Relaxed structures from a DFT study of an adlayer of atomic Cl on Al/Cu-terminated η2-CuAl(001) (axes b < c < a)

They can include metastable forms and reference structures, such as a clean host or a free molecule. Learned potentials proposed many of the starting structures, and made any amorphous part.

A slab (Al60Cl7Cu55), relaxed in rev-vdW-DF2 with the first 80 atoms held:
122
Lattice="11.861 0 0 -5.7262 10.3872 0 0 0 27.5" pbc="T T F"
Al 3.222 1.439 6
Cu 5.719 1.651 6.026
Al -0.295 3.516 6
Cu 2.202 3.728 6.026
Al 8.048 5.594 6
Cu -1.315 5.806 6.026
Al 4.531 7.671 6
Cu 7.028 7.883 6.026
Al 1.013 9.749 6
Cu 3.511 9.961 6.026
Al 8.217 1.863 6.053
Al 4.699 3.94 6.053
Al 1.182 6.018 6.053
Al -2.335 8.095 6.053
Al 6.008 10.173 6.053
Cu 1.074 1.818 7.314
Cu 9.417 3.895 7.314
Cu 5.9 5.973 7.314
Cu 2.382 8.05 7.314
Cu -1.135 10.128 7.314
Cu 10.333 1.429 7.399
Cu 6.815 3.507 7.399
Cu 3.298 5.584 7.399
Cu -0.219 7.662 7.399
Cu -3.737 9.739 7.399
Al 5.745 1.694 8.638
Al 2.228 3.772 8.638
Al -1.29 5.849 8.638
Al 7.054 7.926 8.638
Al 3.536 10.004 8.638
Al 2.954 0.985 8.86
Al -0.563 3.063 8.86
Al 7.78 5.14 8.86
Al 4.263 7.217 8.86
Al 0.745 9.295 8.86
Al 0.163 0.276 9.083
Al 8.507 2.353 9.083
Al 4.989 4.431 9.083
Al 1.472 6.508 9.083
Al -2.046 8.586 9.083
Cu 7.436 0.541 10.321
Cu 3.919 2.618 10.321
Cu 0.401 4.696 10.321
Cu -3.116 6.773 10.321
Cu 5.227 8.851 10.321
Cu 4.834 0.152 10.406
Cu 1.317 2.229 10.406
Cu -2.201 4.307 10.406
Cu 6.143 6.384 10.406
Cu 2.625 8.462 10.406
Al 9.552 0.107 11.668
Cu 0.189 0.319 11.694
Al 2.686 0.531 11.72
Al 6.035 2.185 11.668
Cu 8.532 2.397 11.694
Al -0.832 2.608 11.72
Al 2.517 4.262 11.668
Cu 5.015 4.474 11.694
Al 7.512 4.686 11.72
Al -1 6.34 11.668
Cu 1.497 6.551 11.694
Al 3.995 6.763 11.72
Al -4.518 8.417 11.668
Cu -2.02 8.629 11.694
Al 0.477 8.841 11.72
Cu 7.404 0.486 12.982
Cu 3.886 2.564 12.982
Cu 0.369 4.641 12.982
Cu -3.148 6.718 12.982
Cu 5.195 8.796 12.982
Cu 4.802 0.097 13.067
Cu 1.284 2.175 13.067
Cu -2.233 4.252 13.067
Cu 6.111 6.33 13.067
Cu 2.593 8.407 13.067
Al 0.214 0.362 14.305
Al 8.557 2.44 14.305
Al 5.04 4.517 14.305
Al 1.523 6.595 14.305
Al -1.995 8.672 14.305
Al 5.752 1.741 14.568
Al 2.238 3.793 14.595
Al -1.275 5.854 14.591
Al 7.086 7.986 14.559
Al 3.554 10.011 14.619
Al 2.96 0.985 14.673
Al -0.558 3.062 14.658
Al 7.776 5.163 14.695
Al 0.755 9.323 14.685
Al 4.289 7.289 14.789
Cu 10.287 1.27 16.042
Cu 3.229 5.458 16.025
Cu -0.313 7.539 16
Cu 7.649 0.947 16.069
Cu 4.168 3.051 16.116
Cu 6.772 3.329 16.061
Cu 0.65 5.117 16.091
Cu -2.862 7.166 16.102
Cu -3.86 9.612 16.067
Cu 5.468 9.277 16.168
Cu 2.976 1.182 17.105
Cu -0.445 3.211 17.082
Al 1.867 7.212 17.133
Al -1.637 9.325 17.125
Al 5.45 5.114 17.162
Cu 7.97 5.198 17.152
Cu 0.859 9.449 17.171
Cu 4.395 7.342 17.291
Al 8.931 2.904 17.425
Al 0.51 0.899 17.53
Al 5.532 1.389 17.533
Al 6.947 7.586 17.532
Al 2.042 3.505 17.578
Al -1.418 5.531 17.579
Al 3.29 10.092 17.784
Cl 8.886 1.569 19.306
Cl 3.887 8.583 19.333
Cl 2.474 4.368 19.498
Cl -0.871 6.267 19.518
Cl 5.491 2.041 19.573
Cl 7.519 7.719 19.587
Cl 0.4 0.69 19.656

A slab (Al60Cl7Cu55), relaxed in rev-vdW-DF2 with the first 80 atoms held:
122
Lattice="11.861 0 0 -5.7262 10.3872 0 0 0 27.5" pbc="T T F"
Al 3.222 1.439 6
Cu 5.719 1.651 6.026
Al -0.295 3.516 6
Cu 2.202 3.728 6.026
Al 8.048 5.594 6
Cu -1.315 5.806 6.026
Al 4.531 7.671 6
Cu 7.028 7.883 6.026
Al 1.013 9.749 6
Cu 3.511 9.961 6.026
Al 8.217 1.863 6.053
Al 4.699 3.94 6.053
Al 1.182 6.018 6.053
Al -2.335 8.095 6.053
Al 6.008 10.173 6.053
Cu 1.074 1.818 7.314
Cu 9.417 3.895 7.314
Cu 5.9 5.973 7.314
Cu 2.382 8.05 7.314
Cu -1.135 10.128 7.314
Cu 10.333 1.429 7.399
Cu 6.815 3.507 7.399
Cu 3.298 5.584 7.399
Cu -0.219 7.662 7.399
Cu -3.737 9.739 7.399
Al 5.745 1.694 8.638
Al 2.228 3.772 8.638
Al -1.29 5.849 8.638
Al 7.054 7.926 8.638
Al 3.536 10.004 8.638
Al 2.954 0.985 8.86
Al -0.563 3.063 8.86
Al 7.78 5.14 8.86
Al 4.263 7.217 8.86
Al 0.745 9.295 8.86
Al 0.163 0.276 9.083
Al 8.507 2.353 9.083
Al 4.989 4.431 9.083
Al 1.472 6.508 9.083
Al -2.046 8.586 9.083
Cu 7.436 0.541 10.321
Cu 3.919 2.618 10.321
Cu 0.401 4.696 10.321
Cu -3.116 6.773 10.321
Cu 5.227 8.851 10.321
Cu 4.834 0.152 10.406
Cu 1.317 2.229 10.406
Cu -2.201 4.307 10.406
Cu 6.143 6.384 10.406
Cu 2.625 8.462 10.406
Al 9.552 0.107 11.668
Cu 0.189 0.319 11.694
Al 2.686 0.531 11.72
Al 6.035 2.185 11.668
Cu 8.532 2.397 11.694
Al -0.832 2.608 11.72
Al 2.517 4.262 11.668
Cu 5.015 4.474 11.694
Al 7.512 4.686 11.72
Al -1 6.34 11.668
Cu 1.497 6.551 11.694
Al 3.995 6.763 11.72
Al -4.518 8.417 11.668
Cu -2.02 8.629 11.694
Al 0.477 8.841 11.72
Cu 7.404 0.486 12.982
Cu 3.886 2.564 12.982
Cu 0.369 4.641 12.982
Cu -3.148 6.718 12.982
Cu 5.195 8.796 12.982
Cu 4.802 0.097 13.067
Cu 1.284 2.175 13.067
Cu -2.233 4.252 13.067
Cu 6.111 6.33 13.067
Cu 2.593 8.407 13.067
Al 0.214 0.362 14.305
Al 8.557 2.44 14.305
Al 5.04 4.517 14.305
Al 1.523 6.595 14.305
Al -1.995 8.672 14.305
Al 5.774 1.726 14.586
Al 2.235 3.789 14.584
Al -1.278 5.863 14.585
Al 7.067 7.967 14.586
Al 3.568 10.058 14.584
Al 2.969 0.988 14.679
Al -0.566 3.059 14.667
Al 7.775 5.154 14.679
Al 4.274 7.258 14.694
Al 0.775 9.324 14.694
Cu 3.23 5.444 15.994
Cu -0.309 7.535 15.994
Cu 10.252 1.292 16.091
Cu 4.174 3.039 16.11
Cu 6.783 3.333 16.064
Cu 0.656 5.128 16.102
Cu -2.871 7.2 16.11
Cu -3.873 9.627 16.064
Cu 7.696 0.959 16.176
Cu 5.468 9.28 16.176
Cu 2.972 1.185 17.116
Cu -0.463 3.233 17.091
Al 5.444 5.112 17.146
Cu 7.946 5.252 17.116
Al -1.669 9.313 17.146
Al 1.877 7.195 17.163
Cu 4.374 7.339 17.156
Cu 0.798 9.451 17.156
Al 0.486 0.91 17.532
Al 8.906 2.942 17.533
Al 5.545 1.405 17.559
Al 2.05 3.515 17.568
Al -1.428 5.569 17.568
Al 6.897 7.612 17.559
Al 3.345 9.68 17.574
Cl 2.488 4.405 19.472
Cl -0.862 6.383 19.472
Cl 5.431 1.93 19.618
Cl 7.411 7.765 19.618
Cl 0.427 0.815 19.656
Cl 8.852 2.844 19.656
Cl 3.337 9.665 19.702

A slab (Al60Cl7Cu55), relaxed in rev-vdW-DF2 with the first 80 atoms held:
122
Lattice="11.861 0 0 -5.7262 10.3872 0 0 0 27.5" pbc="T T F"
Al 3.222 1.439 6
Cu 5.719 1.651 6.026
Al -0.295 3.516 6
Cu 2.202 3.728 6.026
Al 8.048 5.594 6
Cu -1.315 5.806 6.026
Al 4.531 7.671 6
Cu 7.028 7.883 6.026
Al 1.013 9.749 6
Cu 3.511 9.961 6.026
Al 8.217 1.863 6.053
Al 4.699 3.94 6.053
Al 1.182 6.018 6.053
Al -2.335 8.095 6.053
Al 6.008 10.173 6.053
Cu 1.074 1.818 7.314
Cu 9.417 3.895 7.314
Cu 5.9 5.973 7.314
Cu 2.382 8.05 7.314
Cu -1.135 10.128 7.314
Cu 10.333 1.429 7.399
Cu 6.815 3.507 7.399
Cu 3.298 5.584 7.399
Cu -0.219 7.662 7.399
Cu -3.737 9.739 7.399
Al 5.745 1.694 8.638
Al 2.228 3.772 8.638
Al -1.29 5.849 8.638
Al 7.054 7.926 8.638
Al 3.536 10.004 8.638
Al 2.954 0.985 8.86
Al -0.563 3.063 8.86
Al 7.78 5.14 8.86
Al 4.263 7.217 8.86
Al 0.745 9.295 8.86
Al 0.163 0.276 9.083
Al 8.507 2.353 9.083
Al 4.989 4.431 9.083
Al 1.472 6.508 9.083
Al -2.046 8.586 9.083
Cu 7.436 0.541 10.321
Cu 3.919 2.618 10.321
Cu 0.401 4.696 10.321
Cu -3.116 6.773 10.321
Cu 5.227 8.851 10.321
Cu 4.834 0.152 10.406
Cu 1.317 2.229 10.406
Cu -2.201 4.307 10.406
Cu 6.143 6.384 10.406
Cu 2.625 8.462 10.406
Al 9.552 0.107 11.668
Cu 0.189 0.319 11.694
Al 2.686 0.531 11.72
Al 6.035 2.185 11.668
Cu 8.532 2.397 11.694
Al -0.832 2.608 11.72
Al 2.517 4.262 11.668
Cu 5.015 4.474 11.694
Al 7.512 4.686 11.72
Al -1 6.34 11.668
Cu 1.497 6.551 11.694
Al 3.995 6.763 11.72
Al -4.518 8.417 11.668
Cu -2.02 8.629 11.694
Al 0.477 8.841 11.72
Cu 7.404 0.486 12.982
Cu 3.886 2.564 12.982
Cu 0.369 4.641 12.982
Cu -3.148 6.718 12.982
Cu 5.195 8.796 12.982
Cu 4.802 0.097 13.067
Cu 1.284 2.175 13.067
Cu -2.233 4.252 13.067
Cu 6.111 6.33 13.067
Cu 2.593 8.407 13.067
Al 0.214 0.362 14.305
Al 8.557 2.44 14.305
Al 5.04 4.517 14.305
Al 1.523 6.595 14.305
Al -1.995 8.672 14.305
Al 5.753 1.709 14.559
Al 2.257 3.825 14.563
Al -1.274 5.848 14.624
Al 7.067 7.972 14.575
Al 3.576 10.025 14.58
Al 2.958 1.013 14.719
Al 7.794 5.172 14.663
Al 4.263 7.214 14.668
Al 0.75 9.291 14.656
Al -0.548 3.122 14.8
Cu 6.729 3.388 15.929
Cu 7.674 0.907 16.004
Cu -0.262 7.498 16.04
Cu 10.209 1.315 16.079
Cu 4.18 3.016 16.124
Cu 3.17 5.448 16.066
Cu -2.896 7.172 16.07
Cu 5.492 9.284 16.122
Cu -3.772 9.568 16.084
Cu 0.626 5.108 16.183
Al 0.615 0.993 17.143
Al 5.432 5.168 17.082
Cu 7.948 5.24 17.128
Cu 4.315 7.388 17.095
Cu 0.871 9.425 17.089
Cu 3.172 1.05 17.197
Cu -0.551 3.202 17.317
Al 8.659 2.863 17.427
Al -1.614 9.126 17.429
Al 5.679 1.387 17.492
Al 2.077 3.43 17.523
Al 1.83 7.12 17.526
Al 6.862 7.59 17.527
Al 3.36 9.695 17.553
Al -1.526 5.906 17.786
Cl 7.005 2.264 19.202
Cl -1.631 7.781 19.304
Cl -0.977 4.413 19.383
Cl 3.902 10.379 19.52
Cl 2.755 3.492 19.564
Cl 1.734 6.852 19.648
Cl 6.847 8.126 19.598

A slab (Al60Cl10Cu55), relaxed in rev-vdW-DF2 with the first 80 atoms held:
125
Lattice="11.861 0 0 -5.7262 10.3872 0 0 0 27.5" pbc="T T F"
Al 3.222 1.439 6
Cu 5.719 1.651 6.026
Al -0.295 3.516 6
Cu 2.202 3.728 6.026
Al 8.048 5.594 6
Cu -1.315 5.806 6.026
Al 4.531 7.671 6
Cu 7.028 7.883 6.026
Al 1.013 9.749 6
Cu 3.511 9.961 6.026
Al 8.217 1.863 6.053
Al 4.699 3.94 6.053
Al 1.182 6.018 6.053
Al -2.335 8.095 6.053
Al 6.008 10.173 6.053
Cu 1.074 1.818 7.314
Cu 9.417 3.895 7.314
Cu 5.9 5.973 7.314
Cu 2.382 8.05 7.314
Cu -1.135 10.128 7.314
Cu 10.333 1.429 7.399
Cu 6.815 3.507 7.399
Cu 3.298 5.584 7.399
Cu -0.219 7.662 7.399
Cu -3.737 9.739 7.399
Al 5.745 1.694 8.638
Al 2.228 3.772 8.638
Al -1.29 5.849 8.638
Al 7.054 7.926 8.638
Al 3.536 10.004 8.638
Al 2.954 0.985 8.86
Al -0.563 3.063 8.86
Al 7.78 5.14 8.86
Al 4.263 7.217 8.86
Al 0.745 9.295 8.86
Al 0.163 0.276 9.083
Al 8.507 2.353 9.083
Al 4.989 4.431 9.083
Al 1.472 6.508 9.083
Al -2.046 8.586 9.083
Cu 7.436 0.541 10.321
Cu 3.919 2.618 10.321
Cu 0.401 4.696 10.321
Cu -3.116 6.773 10.321
Cu 5.227 8.851 10.321
Cu 4.834 0.152 10.406
Cu 1.317 2.229 10.406
Cu -2.201 4.307 10.406
Cu 6.143 6.384 10.406
Cu 2.625 8.462 10.406
Al 9.552 0.107 11.668
Cu 0.189 0.319 11.694
Al 2.686 0.531 11.72
Al 6.035 2.185 11.668
Cu 8.532 2.397 11.694
Al -0.832 2.608 11.72
Al 2.517 4.262 11.668
Cu 5.015 4.474 11.694
Al 7.512 4.686 11.72
Al -1 6.34 11.668
Cu 1.497 6.551 11.694
Al 3.995 6.763 11.72
Al -4.518 8.417 11.668
Cu -2.02 8.629 11.694
Al 0.477 8.841 11.72
Cu 7.404 0.486 12.982
Cu 3.886 2.564 12.982
Cu 0.369 4.641 12.982
Cu -3.148 6.718 12.982
Cu 5.195 8.796 12.982
Cu 4.802 0.097 13.067
Cu 1.284 2.175 13.067
Cu -2.233 4.252 13.067
Cu 6.111 6.33 13.067
Cu 2.593 8.407 13.067
Al 0.214 0.362 14.305
Al 8.557 2.44 14.305
Al 5.04 4.517 14.305
Al 1.523 6.595 14.305
Al -1.995 8.672 14.305
Al 5.784 1.772 14.511
Al 2.283 3.851 14.501
Al 7.101 8.006 14.509
Al 2.97 1.001 14.64
Al -1.304 5.885 14.572
Al 0.725 9.298 14.639
Al 3.539 10.022 14.574
Al -0.538 3.055 14.73
Al 7.786 5.195 14.806
Al 4.298 7.233 14.774
Cu 7.633 0.929 16.003
Cu 4.133 2.987 16.018
Cu 0.616 5.039 16.03
Cu -0.357 7.53 16.027
Cu -3.786 9.609 15.979
Cu 10.311 1.223 16.066
Cu 6.711 3.379 16.096
Cu 3.204 5.444 16.07
Cu 5.431 9.237 16.089
Cu -2.875 7.193 16.203
Cu 2.967 1.115 17.079
Cu 0.886 9.392 17.068
Cu -0.563 3.236 17.207
Cu 4.175 7.433 17.235
Al 5.495 1.245 17.324
Cu 7.955 5.23 17.294
Al 8.845 2.845 17.357
Al 1.977 3.37 17.352
Al 1.685 7.024 17.382
Al 6.918 7.787 17.443
Al -1.663 9.213 17.464
Al 0.54 0.721 17.604
Al 3.247 10.097 17.732
Al -1.165 5.656 17.771
Al 4.853 4.124 18.017
Cl 5.808 5.916 19
Cl -5.017 9.162 19.242
Cl 8.773 1.497 19.285
Cl 2.93 4.132 19.346
Cl 0.555 6.395 19.296
Cl 0.141 2.102 19.382
Cl 5.642 2.39 19.371
Cl -2.659 5.449 19.443
Cl 3.549 8.561 19.355
Cl -1.657 9.057 19.619

A slab (Al60Cl10Cu55), relaxed in rev-vdW-DF2 with the first 80 atoms held:
125
Lattice="11.861 0 0 -5.7262 10.3872 0 0 0 27.5" pbc="T T F"
Al 3.222 1.439 6
Cu 5.719 1.651 6.026
Al -0.295 3.516 6
Cu 2.202 3.728 6.026
Al 8.048 5.594 6
Cu -1.315 5.806 6.026
Al 4.531 7.671 6
Cu 7.028 7.883 6.026
Al 1.013 9.749 6
Cu 3.511 9.961 6.026
Al 8.217 1.863 6.053
Al 4.699 3.94 6.053
Al 1.182 6.018 6.053
Al -2.335 8.095 6.053
Al 6.008 10.173 6.053
Cu 1.074 1.818 7.314
Cu 9.417 3.895 7.314
Cu 5.9 5.973 7.314
Cu 2.382 8.05 7.314
Cu -1.135 10.128 7.314
Cu 10.333 1.429 7.399
Cu 6.815 3.507 7.399
Cu 3.298 5.584 7.399
Cu -0.219 7.662 7.399
Cu -3.737 9.739 7.399
Al 5.745 1.694 8.638
Al 2.228 3.772 8.638
Al -1.29 5.849 8.638
Al 7.054 7.926 8.638
Al 3.536 10.004 8.638
Al 2.954 0.985 8.86
Al -0.563 3.063 8.86
Al 7.78 5.14 8.86
Al 4.263 7.217 8.86
Al 0.745 9.295 8.86
Al 0.163 0.276 9.083
Al 8.507 2.353 9.083
Al 4.989 4.431 9.083
Al 1.472 6.508 9.083
Al -2.046 8.586 9.083
Cu 7.436 0.541 10.321
Cu 3.919 2.618 10.321
Cu 0.401 4.696 10.321
Cu -3.116 6.773 10.321
Cu 5.227 8.851 10.321
Cu 4.834 0.152 10.406
Cu 1.317 2.229 10.406
Cu -2.201 4.307 10.406
Cu 6.143 6.384 10.406
Cu 2.625 8.462 10.406
Al 9.552 0.107 11.668
Cu 0.189 0.319 11.694
Al 2.686 0.531 11.72
Al 6.035 2.185 11.668
Cu 8.532 2.397 11.694
Al -0.832 2.608 11.72
Al 2.517 4.262 11.668
Cu 5.015 4.474 11.694
Al 7.512 4.686 11.72
Al -1 6.34 11.668
Cu 1.497 6.551 11.694
Al 3.995 6.763 11.72
Al -4.518 8.417 11.668
Cu -2.02 8.629 11.694
Al 0.477 8.841 11.72
Cu 7.404 0.486 12.982
Cu 3.886 2.564 12.982
Cu 0.369 4.641 12.982
Cu -3.148 6.718 12.982
Cu 5.195 8.796 12.982
Cu 4.802 0.097 13.067
Cu 1.284 2.175 13.067
Cu -2.233 4.252 13.067
Cu 6.111 6.33 13.067
Cu 2.593 8.407 13.067
Al 0.214 0.362 14.305
Al 8.557 2.44 14.305
Al 5.04 4.517 14.305
Al 1.523 6.595 14.305
Al -1.995 8.672 14.305
Al 3.574 10.069 14.529
Al 2.233 3.832 14.553
Al -1.239 5.883 14.554
Al 2.957 0.995 14.658
Al 5.695 1.593 14.741
Al -0.557 3.073 14.652
Al 7.787 5.148 14.658
Al 4.268 7.244 14.73
Al 6.99 7.834 14.74
Al 0.765 9.312 14.729
Cu 4.114 3.008 16.032
Cu 6.728 3.355 16.031
Cu -2.868 7.133 16.034
Cu -3.826 9.588 16.031
Cu 7.71 0.957 16.114
Cu 10.244 1.279 16.05
Cu 0.662 5.136 16.144
Cu 3.182 5.445 16.091
Cu -0.283 7.492 16.092
Cu 5.458 9.291 16.11
Cu 3.086 1.095 17.064
Cu -0.469 3.218 17.071
Cu 7.812 5.309 17.065
Cu 4.406 7.321 17.173
Cu 0.776 9.464 17.171
Al 0.545 0.995 17.292
Al 8.954 3.039 17.289
Al 5.246 4.923 17.3
Al -1.731 9.055 17.299
Al 2.037 3.421 17.505
Al -1.504 5.512 17.506
Al 1.832 7.111 17.534
Al 3.32 9.633 17.488
Al 6.317 2.324 18.194
Al -4.518 8.729 18.197
Cl 5.523 0.481 19.107
Cl 6.12 7.129 19.094
Cl 0.533 0.141 19.444
Cl 8.218 2.616 19.443
Cl 5.203 3.938 19.408
Cl -2.569 8.541 19.41
Cl 1.683 6.836 19.641
Cl 3.463 9.877 19.614
Cl 1.952 3.4 19.652
Cl -1.468 5.43 19.652

A slab (Al60Cl10Cu55), relaxed in rev-vdW-DF2 with the first 80 atoms held:
125
Lattice="11.861 0 0 -5.7262 10.3872 0 0 0 27.5" pbc="T T F"
Al 3.222 1.439 6
Cu 5.719 1.651 6.026
Al -0.295 3.516 6
Cu 2.202 3.728 6.026
Al 8.048 5.594 6
Cu -1.315 5.806 6.026
Al 4.531 7.671 6
Cu 7.028 7.883 6.026
Al 1.013 9.749 6
Cu 3.511 9.961 6.026
Al 8.217 1.863 6.053
Al 4.699 3.94 6.053
Al 1.182 6.018 6.053
Al -2.335 8.095 6.053
Al 6.008 10.173 6.053
Cu 1.074 1.818 7.314
Cu 9.417 3.895 7.314
Cu 5.9 5.973 7.314
Cu 2.382 8.05 7.314
Cu -1.135 10.128 7.314
Cu 10.333 1.429 7.399
Cu 6.815 3.507 7.399
Cu 3.298 5.584 7.399
Cu -0.219 7.662 7.399
Cu -3.737 9.739 7.399
Al 5.745 1.694 8.638
Al 2.228 3.772 8.638
Al -1.29 5.849 8.638
Al 7.054 7.926 8.638
Al 3.536 10.004 8.638
Al 2.954 0.985 8.86
Al -0.563 3.063 8.86
Al 7.78 5.14 8.86
Al 4.263 7.217 8.86
Al 0.745 9.295 8.86
Al 0.163 0.276 9.083
Al 8.507 2.353 9.083
Al 4.989 4.431 9.083
Al 1.472 6.508 9.083
Al -2.046 8.586 9.083
Cu 7.436 0.541 10.321
Cu 3.919 2.618 10.321
Cu 0.401 4.696 10.321
Cu -3.116 6.773 10.321
Cu 5.227 8.851 10.321
Cu 4.834 0.152 10.406
Cu 1.317 2.229 10.406
Cu -2.201 4.307 10.406
Cu 6.143 6.384 10.406
Cu 2.625 8.462 10.406
Al 9.552 0.107 11.668
Cu 0.189 0.319 11.694
Al 2.686 0.531 11.72
Al 6.035 2.185 11.668
Cu 8.532 2.397 11.694
Al -0.832 2.608 11.72
Al 2.517 4.262 11.668
Cu 5.015 4.474 11.694
Al 7.512 4.686 11.72
Al -1 6.34 11.668
Cu 1.497 6.551 11.694
Al 3.995 6.763 11.72
Al -4.518 8.417 11.668
Cu -2.02 8.629 11.694
Al 0.477 8.841 11.72
Cu 7.404 0.486 12.982
Cu 3.886 2.564 12.982
Cu 0.369 4.641 12.982
Cu -3.148 6.718 12.982
Cu 5.195 8.796 12.982
Cu 4.802 0.097 13.067
Cu 1.284 2.175 13.067
Cu -2.233 4.252 13.067
Cu 6.111 6.33 13.067
Cu 2.593 8.407 13.067
Al 0.214 0.362 14.305
Al 8.557 2.44 14.305
Al 5.04 4.517 14.305
Al 1.523 6.595 14.305
Al -1.995 8.672 14.305
Al 5.781 1.742 14.55
Al 2.24 3.814 14.54
Al -1.245 5.902 14.534
Al 3.527 10.063 14.549
Al 2.96 0.982 14.645
Al 7.06 7.89 14.639
Al -0.559 3.068 14.667
Al 7.811 5.185 14.744
Al 4.26 7.227 14.739
Al 0.739 9.299 14.667
Cu 6.756 3.375 16.027
Cu 3.197 5.428 16.041
Cu -3.789 9.568 16.019
Cu 7.688 0.974 16.147
Cu 10.229 1.261 16.065
Cu 4.124 3.012 16.051
Cu 0.654 5.094 16.095
Cu -2.856 7.148 16.079
Cu -0.319 7.507 16.051
Cu 5.415 9.235 16.061
Cu 3.031 1.097 17.056
Cu -0.514 3.185 17.09
Cu 0.851 9.409 17.09
Cu 7.786 5.275 17.222
Cu 4.413 7.319 17.226
Al 0.541 0.935 17.317
Al 5.511 1.255 17.393
Al 1.785 7.088 17.446
Al 8.858 2.938 17.493
Al 1.999 3.425 17.476
Al -1.44 5.492 17.479
Al -1.658 9.163 17.467
Al 3.32 9.647 17.531
Al 5.384 4.209 17.851
Al 6.8 8.464 17.885
Cl 4.621 5.835 19.099
Cl 7.616 6.811 19.055
Cl 5.405 2.465 19.372
Cl -5.094 10.205 19.377
Cl 8.67 2.736 19.606
Cl 2.01 3.433 19.617
Cl -1.272 5.579 19.592
Cl 1.595 7.003 19.562
Cl -1.702 9.158 19.613
Cl 3.52 9.848 19.639

A slab (Al60Cl10Cu55), relaxed in rev-vdW-DF2 with the first 80 atoms held:
125
Lattice="11.861 0 0 -5.7262 10.3872 0 0 0 27.5" pbc="T T F"
Al 3.222 1.439 6
Cu 5.719 1.651 6.026
Al -0.295 3.516 6
Cu 2.202 3.728 6.026
Al 8.048 5.594 6
Cu -1.315 5.806 6.026
Al 4.531 7.671 6
Cu 7.028 7.883 6.026
Al 1.013 9.749 6
Cu 3.511 9.961 6.026
Al 8.217 1.863 6.053
Al 4.699 3.94 6.053
Al 1.182 6.018 6.053
Al -2.335 8.095 6.053
Al 6.008 10.173 6.053
Cu 1.074 1.818 7.314
Cu 9.417 3.895 7.314
Cu 5.9 5.973 7.314
Cu 2.382 8.05 7.314
Cu -1.135 10.128 7.314
Cu 10.333 1.429 7.399
Cu 6.815 3.507 7.399
Cu 3.298 5.584 7.399
Cu -0.219 7.662 7.399
Cu -3.737 9.739 7.399
Al 5.745 1.694 8.638
Al 2.228 3.772 8.638
Al -1.29 5.849 8.638
Al 7.054 7.926 8.638
Al 3.536 10.004 8.638
Al 2.954 0.985 8.86
Al -0.563 3.063 8.86
Al 7.78 5.14 8.86
Al 4.263 7.217 8.86
Al 0.745 9.295 8.86
Al 0.163 0.276 9.083
Al 8.507 2.353 9.083
Al 4.989 4.431 9.083
Al 1.472 6.508 9.083
Al -2.046 8.586 9.083
Cu 7.436 0.541 10.321
Cu 3.919 2.618 10.321
Cu 0.401 4.696 10.321
Cu -3.116 6.773 10.321
Cu 5.227 8.851 10.321
Cu 4.834 0.152 10.406
Cu 1.317 2.229 10.406
Cu -2.201 4.307 10.406
Cu 6.143 6.384 10.406
Cu 2.625 8.462 10.406
Al 9.552 0.107 11.668
Cu 0.189 0.319 11.694
Al 2.686 0.531 11.72
Al 6.035 2.185 11.668
Cu 8.532 2.397 11.694
Al -0.832 2.608 11.72
Al 2.517 4.262 11.668
Cu 5.015 4.474 11.694
Al 7.512 4.686 11.72
Al -1 6.34 11.668
Cu 1.497 6.551 11.694
Al 3.995 6.763 11.72
Al -4.518 8.417 11.668
Cu -2.02 8.629 11.694
Al 0.477 8.841 11.72
Cu 7.404 0.486 12.982
Cu 3.886 2.564 12.982
Cu 0.369 4.641 12.982
Cu -3.148 6.718 12.982
Cu 5.195 8.796 12.982
Cu 4.802 0.097 13.067
Cu 1.284 2.175 13.067
Cu -2.233 4.252 13.067
Cu 6.111 6.33 13.067
Cu 2.593 8.407 13.067
Al 0.214 0.362 14.305
Al 8.557 2.44 14.305
Al 5.04 4.517 14.305
Al 1.523 6.595 14.305
Al -1.995 8.672 14.305
Al 5.786 1.736 14.547
Al 2.253 3.824 14.528
Al -1.251 5.906 14.526
Al 2.962 0.988 14.643
Al 3.55 10.065 14.555
Al -0.527 3.08 14.745
Al 7.804 5.149 14.738
Al 4.261 7.234 14.709
Al 6.999 7.849 14.705
Al 0.742 9.309 14.67
Cu 4.13 2.949 16.024
Cu -3.821 9.584 15.988
Cu 7.674 0.964 16.12
Cu 10.196 1.301 16.083
Cu 6.689 3.364 16.096
Cu 0.631 5.091 16.075
Cu 3.203 5.417 16.066
Cu -2.864 7.17 16.068
Cu -0.275 7.469 16.062
Cu 5.444 9.268 16.079
Cu 3.004 1.107 17.075
Cu 4.441 7.277 17.131
Cu 0.904 9.359 17.087
Cu -0.579 3.234 17.202
Cu 7.645 5.389 17.165
Al 0.497 0.948 17.254
Al -1.59 9.221 17.252
Al 2.039 3.398 17.404
Al 5.535 1.295 17.469
Al 8.776 2.981 17.528
Al 5.097 4.69 17.542
Al -1.57 5.523 17.474
Al 1.862 7.047 17.514
Al 3.36 9.631 17.508
Al -4.297 8.756 18.193
Cl 6.555 6.916 18.893
Cl 0.965 3.411 19.319
Cl 0.439 0.012 19.396
Cl -2.394 8.856 19.408
Cl 5.574 1.073 19.595
Cl 8.424 2.926 19.621
Cl 4.599 4.359 19.586
Cl -1.507 5.816 19.58
Cl 1.819 6.739 19.614
Cl 3.365 9.931 19.614
